Calculated properties

| crystal | symmetry | system | theory | remark | result | expt. |
|---|---|---|---|---|---|---|
| BAs | P6_3/mmc, no. 194 | +3% [11-20] uniaxial strain | GFN1-xTB (tight binding) | - | energy relative to the unstrained cell 15.24 meV/atom; uniaxial stress, positive in tension 9.275 GPa | - |
| BiPbGeTaO6 | F-43m, no. 216 | - | DFT (PBE) | - | density 8.151 g/cm³; mean distance to the nearest neighbour 2.224 Å; lattice constant a 8.545 Å; mean distance from the Bi site to its 6 nearest neighbours 2.286 Å | - |
| LaRh3Ga2 | P6/mmm, no. 191 | biaxial ε_∥ = +2%, (0001) plane | MACE-MPA-0 (machine-learned potential) | - | energy relative to the unstrained cell 9.262 meV/atom; mean in-plane stress, positive in tension 3.983 GPa | - |
| MoSi2-type AlAu2 | - | - | DFT (PBE) | - | volume 16.8 Å³/atom | - |
| defect chalcopyrite CdAl2S4 | I-4, no. 82 | biaxial ε_∥ = +2.4%, (110) plane | r2SCAN meta-GGA | - | lattice constant c 10.39 Å; density 2.983 g/cm³; mean distance to the nearest neighbour 2.305 Å; shortest distance from Al to its first shell of neighbours 2.263 Å; longest distance from Al to its first shell of neighbours 2.278 Å; strain normal to the (110) plane -1.540 % | unstrained CdAl2S4 (I-4): a = 5.56, c = 10.3 Å; unstrained CdAl2S4 (thiogallate, I-4): density = 3.06 g/cm³ |
| Mo2S3Se | - | 2D sheet, +1.5% uniaxial strain along the shortest lattice vector, other dimensions fixed | GFN1-xTB (tight binding) | - | hole mass (harmonic mean over directions) 1.238 m_e; energy relative to the unstrained cell 1.770 meV/atom; uniaxial stress, positive in tension 1.178 N/m | - |
| CdMgTe2 | P3m1, no. 156 | biaxial ε_∥ = -1.6%, (0001) plane | DFT (PBEsol) | - | strain normal to the (0001) plane 1.364 % | - |
| WMoSe2Te2 | P21/m | +2.25% uniaxial strain along [100], other dimensions held | PBE+D3(BJ) | - | mean distance to the nearest neighbour 2.616 Å; shortest distance from Se to its first shell of neighbours 2.503 Å; longest distance from Se to its first shell of neighbours 2.555 Å | - |
| Cd4Se3Te | Pmm2, no. 25 | - | DFT (PBEsol) | - | bulk modulus 49 GPa | - |
| Sn2S3Se | Cm, no. 8 | biaxial ε_∥ = +2.4%, (100) plane | BLYP+D3(BJ) | doubtful | mean electron mass 0.35 m_e | - |
| Rb2LiVS4 | Fddd, no. 70 | - | DFT (PBE) | doubtful: it includes the strain energy of another functional's geometry | energy of formation -1.20 eV/atom | - |
| Sb2SeTe2 | - | 2D sheet | PET-MAD-S 1.6 (machine-learned potential) | without LO-TO splitting | top optical phonon 190 cm-1 | - |
| InGa2P3 | P3m1 | -3% uniaxial strain along [0001] | GW (G0W0@PBE) | - | theoretical smallest direct gap 1.651 eV | - |
| AlBN2 | R3m, no. 160 | biaxial ε_∥ = -1%, (0001) plane | DFT (PBEsol) | - | volume 8.1 Å³/atom | - |
| HfTiS4 | P-3m1, no. 164 | biaxial ε_∥ = +2%, (0001) plane | rSCAN | - | theoretical band gap 0.54 eV | - |
| LaLuO3 | C2/m, no. 12 | - | DFT (PBE) | doubtful | mean electron mass 1.63 m_e | - |
| Cu2SbFe3O8 | R-3m | - | PBE+U | - | largest spin moment on one atom 4.230 μB | - |
| Ca2LaTaN4 | I-4m2, no. 119 | - | MACE-MPA-0 (machine-learned potential) | - | energy of formation -1.17 eV/atom | - |
| GaIn3N4 | Pm, no. 6 | +2% equibiaxial strain in (001), other strain components zero | DFT (PBE) | - | mean distance to the nearest neighbour 2.102 Å; shortest distance from N to its first shell of neighbours 2.003 Å; longest distance from N to its first shell of neighbours 2.253 Å | - |
| hexagonal-diamond Ge | - | - | Tersoff (force field) | - | bulk modulus 76 GPa | Ge (Fd-3m): bulk modulus = 77.2 GPa |
| Y2LuScO6 | P3m1, no. 156 | biaxial ε_∥ = +0.75%, (0001) plane | DFT (PBE) | - | volume 13.0 Å³/atom | - |
| WTiS2Se2 | P3m1, no. 156 | - | PBE+D3(BJ) | doubtful | density of states within about 0.2 eV of the Fermi level 0.214 states/eV per atom | - |
| SrSe | Fm-3m, no. 225 | in the SrTe lattice | GW (G0W0@PBE) | - | theoretical band gap 3.58 eV | unstrained SrSe (NaCl structure, Fm-3m): band gap = 3.81 eV (2 K, indirect, X-Gamma) |
| CdZnS2 | P-4m2, no. 115 | - | PBE+D3 | without LO-TO splitting | top optical phonon 308 cm-1 | - |
| PbSrZr2O6 | Amm2, no. 38 | - | MACE-MPA-0 (machine-learned potential) | without LO-TO splitting | top optical phonon 731 cm-1 | - |
| Li2HfWS6 | R3, no. 146 | - | optB86b-vdW | - | hole mass (harmonic mean over directions) 1.006 m_e | - |
| HfTiO4 | I-4m2, no. 119 | biaxial ε_∥ = -1.2%, (001) plane | GW (G0W0@PBE) | - | theoretical band gap 4.13 eV | HfTiO4 (orthorhombic, Pbcn): optical gap = 3.42 eV (film, annealed, indirect allowed transition, XPS Hf:Ti 0.38:0.62, optical absorption) |
| Sr2ZrSnS6 | P-3m1 | at 4.5 GPa | DFT (PBE) | - | theoretical smallest direct gap 0.208 eV | - |
| W2Mo2STe7 | Pm | +2% uniaxial strain along [100] | HSE06@PBE | - | theoretical smallest direct gap 1.206 eV | - |
| Mn2HfSnO6 | R3 | - | DFT (PBE) | - | theoretical smallest direct gap 1.148 eV | - |
| Li3Os3PdO8 | R-3m | - | DFT (PBEsol) | - | spin polarisation near the Fermi level -26.07 %; largest spin moment on one atom 0.676 μB | - |
| Pb3ZrTi2O9 | Cmmm | - | MACE-MPA-0 (machine-learned potential) | - | lowest optical phonon at the zone centre (negative if imaginary) -187.2 cm⁻¹ | - |